Computed values

Q: What does PET-MAD-S 1.6 (machine-learned potential) give for Sn substituting for As in Ag3AsO4 (P-43n) (1 in 4)?
A: The energy of substitution is 1.0 eV.

Task: estimate the MACE-MPA-0 (machine-learned potential) result for vanadium substituting for Si in CsCl-type SiRu (substituted fraction x = 1/16).
Answer: energy of substitution 0.2 eV

Task: estimate the PBE+D3(BJ) result for monoclinic AgAlCl$_{4}$ (C2/m).
Answer: a 11.68 angstrom, b 3.506 angstrom, c lattice constant 6.807 angstrom, density 3.396 g/cm^3, mean nearest-neighbour (NN) spacing 2.392 angstrom and angle β between the conventional lattice vectors a and c 103.9 degrees

Task: estimate the DFT-PBE result for the (001) surface of orthorhombic Fe$_{2}$Ni$_{3}$ (Immm) (19.0 Å thin film).
Answer: net spin moment 1.5 Bohr magnetons per atom

Q: What does PET-OMat-S (machine-learned potential) give for rhombohedral NiMn (R-3m)?
A: The ΔE$_{f}$ is 0.1 eV atom⁻¹.

Task: estimate the DFT-r2SCAN result for the (110) surface of MgCrO4 (I41/amd) (4.7 Å film) (remark: doubtful).
Answer: calculated minimum direct band gap 2.183 eV

Task: estimate the DFT-PBEsol result for the (11-20) surface of hexagonal AlV (P-6m2) (8.2 Å thin film).
Answer: mean nearest-neighbour (NN) spacing 2.552 angstrom, distance between the top and bottom atomic planes of the slab 6.898 angstrom and shortest interatomic contact 2.448 angstrom

Task: estimate the DFT (LDA) result for hexagonal GeO$_{2}$.
Answer: calculated energy band gap 3.3 eV
In the lab, it shows a band gap of 6.6 eV (hexagonal, quartz type).

Task: estimate the revPBE result for the (110) surface of tetragonal CoCu$_{2}$ (I4/mmm) (3.5 Å thin film) (remark: doubtful: it includes the strain energy of another functional's geometry).
Answer: surface formation energy 1.8 J/m²

Task: estimate the DFT-PBEsol result for the (11-20) surface of L11 NiCu (6.2 Å thin film) (remark: doubtful).
Answer: net spin moment 0.2 Bohr magnetons per atom

Q: What does DFT-PBEsol give for LiNbO3-type ZnGeO$_{3}$ (R3c)?
A: The atomic volume is 10 Å^3/atom.

Task: estimate the DFT-PBE result for a neutral O vacancy in delafossite CuScO2 (R-3m) (28-atom cell, from the pure elements) (remark: doubtful: it includes the strain energy of another functional's geometry).
Answer: ΔE$_{f}$ 5.0 eV

Q: What does DFT-PBE give for the (10-10) surface of rhombohedral SiGe (R-3m) (hydrogen-terminated film, 5.7 Å thick)?
A: The slab thickness between the outermost non-H nuclei is 4.607 angstrom and the minimum interatomic distance excluding H atoms is 2.357 angstrom.

Task: estimate the DFT-PBEsol result for Ge substituting for Si in Pt2Si (I4/mmm) (1 in 8).
Answer: N(E) within ~0.4 eV of E$_{F}$ 0.266 states/eV per atom

Task: estimate the DFT-r2SCAN result for monoclinic CaMgTe$_{4}$ (P2$_{1}$/c).
Answer: ΔE$_{f}$ -1.0 eV atom⁻¹

Task: estimate the DFT-PBEsol result for the (11-20) surface of La2Ni2I (P-6m2) (8.1 Å film).
Answer: mean nearest-neighbour (NN) spacing 2.698 angstrom, distance between the top and bottom atomic planes of the slab 6.422 angstrom and shortest interatomic contact 2.305 angstrom

Q: What does DFT-PBE give for the (100) surface of orthorhombic Cu$_{2}$CoO$_{3}$ (Pmmn) (5.7 Å thin film) (remark: not the ground state)?
A: The net spin moment is 0.4 Bohr magnetons per atom.

Task: estimate the PBE+D3(BJ) result for a sheet of SnPtSe4 (C2/m) (1 layer).
Answer: ΔE$_{f}$ -0.3 eV atom⁻¹

Q: What does DFT-r2SCAN give for the Pd$_{Au}$ defect in tetragonal SrAuSi$_{3}$ (I4mm) (substituted fraction x = 1/5) (remark: doubtful: it includes the strain energy of another functional's geometry)?
A: The energy of substitution is -0.8 eV.

Task: estimate the HSE06@PBE result for trigonal W$_{2}$Se$_{3}$Te (P3m1).
Answer: calculated max. energy gap near E$_{F}$ 1.295 eV and calculated E$_{gap}$ (HOMO-LUMO) 1.295 eV

Task: estimate the r2SCAN+D3(BJ) result for the (110) surface of CsCl-type LiAg (Pm-3m) (4.4 Å thin film).
Answer: N(E) within ~0.2 eV of E$_{F}$ 0.313 states/eV per atom

Q: What does DFT-PBE give for the Ga$_{Si}$ defect in hexagonal SrAlSi (P-6m2) (substituted fraction x = 1/8)?
A: The energy of substitution is -0.2 eV.

Q: What does rigid-ion Morse (force field) give for orthorhombic BaSrZrO$_{4}$ (Cmcm) (remark: doubtful: the cell and its end members may not have kept one structure)?
A: The mixing energy relative to Sr$_{2}$ZrO$_{4}$ and Ba$_{2}$ZrO$_{4}$ in the I4/mmm structure is 7.914 meV per atom.

Task: estimate the PBE+D3(BJ) result for the Bi$_{Te}^{0}$ defect (6-fold site) in rhombohedral Bi$_{2}$Te$_{3}$ (R-3m) (periodic cell with 35 atoms).
Answer: mean radial shift ⟨Δr⟩ of the defect's first neighbours (negative if inward) -0.015 angstrom and maximum change in position of a host atom 0.052 angstrom